Task: estimate the LDA result for Ti-site Mo (site 2 of 2) in Zr4Ti3N7 (P-1) (1 in 6).
Answer: mean density of states in a window of roughly ±0.4 eV centred on E_F 0.372 states/eV per atom

Task: estimate the r²SCAN result for Yb-site Sc (20-fold site) in YbCuAl2 (C2/m) (1 in 9) (remark: doubtful: two programs disagree under PBEsol).
Answer: mean density of states in a window of roughly ±0.4 eV centred on E_F 2.254 states/eV per atom

Q: What does BEEF-vdW give for In6Al2N5P3 (P1)?
A: The mean density of states in a window of roughly ±0.4 eV centred on E_F is 0.035 states/eV per atom.

Q: What does GGA-PBEsol give for CaLaN4 (C2)?
A: The mean density of states in a window of roughly ±0.4 eV centred on E_F is 0.448 states/eV per atom.

Q: What does r²SCAN give for Si3CGe2 (Cm)?
A: The mean density of states in a window of roughly ±0.4 eV centred on E_F is 0.037 states/eV per atom.

Task: estimate the GGA-PBEsol result for Nb-site Zr in Hf2NbSb (P4/mmm) (1 in 8).
Answer: mean density of states in a window of roughly ±0.4 eV centred on E_F 0.704 states/eV per atom

Q: What does r²SCAN give for a neutral C interstitial defect in BaGa (I4/mmm) (64-atom cell)?
A: The mean density of states in a window of roughly ±0.4 eV centred on E_F is 0.669 states/eV per atom.

Q: What does GGA-PBEsol give for a neutral H interstitial defect in NbNi14Zn (P4/mmm) (32-atom cell)?
A: The mean density of states in a window of roughly ±0.4 eV centred on E_F is 1.299 states/eV per atom, the spin polarisation near the Fermi level is -38.53 %, the net spin magnetisation per cell is 9.466 Bohr magnetons and the maximum atom-resolved spin moment is 0.718 Bohr magnetons.

Task: estimate the r²SCAN result for a neutral As vacancy (9-fold site) in ScRh6As4 (P-6m2) (33-atom cell) (remark: doubtful: the average over energy may be far from the value at the Fermi level itself, and can even change the other way).
Answer: mean density of states in a window of roughly ±0.4 eV centred on E_F 0.505 states/eV per atom

Task: estimate the rMS-RPBEl result for B2 TiRu (Pm-3m).
Answer: mean density of states in a window of roughly ±0.4 eV centred on E_F 0.250 states/eV per atom

Task: estimate the HSE result for TiCoAs (Pnma).
Answer: mean density of states in a window of roughly ±0.4 eV centred on E_F 0.252 states/eV per atom

Q: What does HSE give for S substituting for As in In2AlN2As (P3m1) (1 in 4)?
A: The mean density of states in a window of roughly ±0.4 eV centred on E_F is 0.057 states/eV per atom.

Task: estimate the SCAN result for Ni-site Pd (12-fold site) in MgNi3 (P-4m2) (11.1% Pd).
Answer: mean density of states in a window of roughly ±0.4 eV centred on E_F 1.051 states/eV per atom

Q: What does r²SCAN give for a neutral In vacancy (4-fold site) in MgIn5Se8 (I-4m2) (28-atom cell)?
A: The mean density of states in a window of roughly ±0.4 eV centred on E_F is 0.537 states/eV per atom.

Task: estimate the GGA-PBEsol result for Hf10NiPd (C2/m).
Answer: mean density of states in a window of roughly ±0.4 eV centred on E_F 1.151 states/eV per atom

Task: estimate the LDA result for a neutral Ni vacancy in MgRuNiGa (F-43m) (32-atom cell).
Answer: mean density of states in a window of roughly ±0.4 eV centred on E_F 0.520 states/eV per atom

Q: What does HSE give for Sb-site Ga in La2YSb2 (P4/mbm) (1 in 16)?
A: The mean density of states in a window of roughly ±0.4 eV centred on E_F is 0.648 states/eV per atom.

Q: What does GGA-PBEsol give for a neutral Si interstitial in Zr3TiWSi3 (P-6c2) (32-atom cell)?
A: The mean density of states in a window of roughly ±0.4 eV centred on E_F is 0.525 states/eV per atom.

Task: estimate the r²SCAN result for MnFe2Rh9 (P4/mmm) (remark: not the ground state).
Answer: mean density of states in a window of roughly ±0.4 eV centred on E_F 1.111 states/eV per atom, spin polarisation near the Fermi level 15.36 % and maximum atom-resolved spin moment 3.831 Bohr magnetons

Q: What does SCAN give for a neutral Ti vacancy in TiIrGe (P-62c) (36-atom cell)?
A: The mean density of states in a window of roughly ±0.4 eV centred on E_F is 0.461 states/eV per atom.

Q: What does r²SCAN give for Co-site Si in FeCo2Ga (Fm-3m) (1 in 16)?
A: The mean density of states in a window of roughly ±0.4 eV centred on E_F is 0.400 states/eV per atom, the spin polarisation near the Fermi level is -12.85 %, the net spin magnetisation per cell is 41.31 Bohr magnetons and the maximum atom-resolved spin moment is 3.007 Bohr magnetons.

Task: estimate the HISS result for LiCdTi2Al2Ga2 (Fmm2).
Answer: mean density of states in a window of roughly ±0.4 eV centred on E_F 0.284 states/eV per atom and excess enthalpy over a mechanical mixture of Pmm2 CdTiAlGa and Pmm2 LiTiAlGa 11.32 meV per atom

Q: What does r²SCAN give for MnNiZn6 (P4/mmm)?
A: The mean density of states in a window of roughly ±0.4 eV centred on E_F is 0.318 states/eV per atom, the spin polarisation near the Fermi level is -8.85 % and the maximum atom-resolved spin moment is 3.425 Bohr magnetons.

Task: estimate the GGA-PBEsol result for a neutral Si vacancy (site 1 of 3) in La2Pt3AgSi4 (P-4m2) (40-atom cell).
Answer: mean density of states in a window of roughly ±0.4 eV centred on E_F 0.480 states/eV per atom